Simulation summary

Formula	Space group	Theory	Energy of mixing from NaLiS and AgLiS in the F-43m structure [meV/atom]
NaAgLi₂S₂	P-4m2, No. 115	SevenNet-0 (machine-learned potential)	-11.23